Simulation summary

r2SCAN run on UHf4N5 (R-3m), neutral N vacancy finished: change in total cell magnetization due to one vacancy = 0.00 Bohr magnetons
HSE06 run on BaBS3 (#14) finished: calculated E_g (direct) = 3.79 eV, calculated band gap in the presence of spin-orbit coupling = 3.70 eV
r²SCAN+rVV10 run on CaRh2 (#227) finished: average formation energy E_f for a vacancy set = 1.86 eV
HSE06 run on La8RuV7O32 (P1) finished: cell volume per atom = 14.0 Å3/atom
r2SCAN run on Ti7TaC8 (Fm-3m) finished: heat of formation = -0.98 eV atom⁻¹
r2SCAN run on LuBi2O4Br (P4/mmm) finished: ρ_calc = 8.94 g/cc, ΔE vs. competing phases = -49 meV atom⁻¹, cohesive energy = 4.85 eV atom⁻¹
r2SCAN run on AgAl3As2Te2 (#115), (001) facet (remark: on (001), nearest to Ag) finished: ΔE‡_diss from H2(g) (r²SCAN) = 1.736 eV, r2SCAN transition-state energy for H2 dissociation = 1.74 eV
r²SCAN+D4 run on 1T-TiTe2 (P-3m1) finished: layer exfoliation energy = 17.9 meV Å⁻², non-dispersion part of the exfoliation energy = 6.12 meV Å⁻²
r²SCAN+rVV10 run on K2SnAs2 (#72) finished: ρ_calc = 3.47 g/cc, ΔE vs. competing phases = 14 meV atom⁻¹, cohesive energy = 2.82 eV atom⁻¹
r²SCANh run on MgCd2ZnTe4 (I-4) finished: calculated E_g (direct) = 2.23 eV, ρ_calc = 5.17 g/cc, ΔE vs. competing phases = 7 meV atom⁻¹
r2SCAN run on ZrV2O7 (#205) finished: magnetic moment per atom = 0.00 μB/atom
r2SCAN run on LaB5C (#99), (101) facet finished: specific surface energy = 1.13 J/m2
HSE06 run on Mn2TiO4 (P4322) finished: calculated bandgap energy = 2.85 eV
r2SCAN run on BaSe3 (#113), (101) facet finished: specific surface energy = 0.35 J/m2
r2SCAN run on TaFeGe (#62) finished: ρ_calc = 11.80 g/cc, ΔE vs. competing phases = -19 meV atom⁻¹, cohesive energy = 5.75 eV atom⁻¹, density of states at the Fermi level = 0.44 per eV per atom
HSE06 run on NaSrSnNbO6 (#216) finished: calculated bandgap energy = 5.03 eV
r²SCAN+U run on tenorite (CuO) finished: magnetic moment per atom = 0.00 μB/atom
r²SCAN+rVV10 run on calcite-type MgCO3, (10-14) facet finished: depth of the conduction band minimum below the vacuum level in semilocal DFT = 1.78 eV, semilocal ionization energy = 7.58 eV
r2SCAN run on Y2ReAl3 (#166) finished: Wulff-averaged surface energy = 1.55 J/m2, Wulff area ratio A_{hkl}/A_total for the dominant form = 39 %, flatness of the equilibrium crystal shape = 1, elongation of the equilibrium crystal shape = 1.21, sphericity of the equilibrium crystal shape = 0.97, formation energy of a 5-nanometer particle = -0.225 eV atom⁻¹
DD-RSH-CAM with spin-orbit coupling run on Ag2CdGeTeS3 (#8) finished: calculated bandgap energy = 1.39 eV
r2SCAN run on Hf4Co2Cd5 (P2/m), interstitial Al (remark: with one Cd atom pushed out of its site) finished: insertion voltage for a single Al atom = -0.03 V, relaxation volume Ω_rel of an interstitial aluminum atom = 15.1 Å³
r2SCAN run on LuMgCuAs2 (#156) finished: cell volume per atom = 19.9 Å3/atom
a hydrogen-like model (on r²SCAN+rVV10's band mass) run on Hg2CdTe2S (Cmc21), interstitial Cu (remark: a hydrogen-like estimate) finished: depth of the donor charge transition level from the CBM = 0.00 eV, energy separation between the deepest defect level and the nearest band edge = 0.00 eV
r²SCAN+rVV10 run on Rb2WSe4 (#62), (210) facet finished: specific surface energy = 0.25 J/m2
r2SCAN run on CaCu6O8 (#225), Al interstitial (Al_i) finished: insertion voltage for a single Al atom = 1.76 V, relaxation volume Ω_rel of an interstitial aluminum atom = 37.1 Å³, ΔM_tot of the cell on adding one Al atom = -0.74 Bohr magnetons
r²SCAN+rVV10 run on MnPt2Al4 (R-3m) finished: largest atom-resolved magnetic moment = 3.63 Bohr magnetons, saturation magnetic polarisation J_s = 0.00 T, absolute value of the spin polarization at E_F = 0.00 %, E(lowest non-FM order) − E(FM) = -24 meV per magnetic atom
RPBE run on Tb3Fe2Ni7 (#166), (0001) facet finished: RPBE adsorption energy of C = 1.69 eV
r²SCAN+rVV10 run on BaAu2Bi2 (P21/m), (110) surface finished: specific surface energy = 0.64 J/m2
r2SCAN run on LuMgCrS4 (#74) finished: calculated bandgap energy = 1.62 eV
the study of doping limits (r²SCAN+rVV10, against HSE06's band edges) run on olivine-type Ca2SiSe4 finished: p-type Fermi level limit above E_v = 0.07 eV
r2SCAN run on TlTcO3 (#221) finished: ρ_calc = 9.42 g/cc, ΔE vs. competing phases = 117 meV atom⁻¹, cohesive energy = 4.63 eV atom⁻¹, density of states at the Fermi level = 0.38 per eV per atom
r2SCAN run on Cu13Ge2 (#2) finished: shear modulus μ = 46 GPa, modulus of elasticity = 124 GPa